r²SCAN predicts that VNiPd2 (space group I4/mmm) has a mean Bader effective charge Q_B of V of 1.24 e, a mean Bader effective charge Q_B of Ni of -0.11 e and a mean Bader effective charge Q_B of Pd of -0.57 e.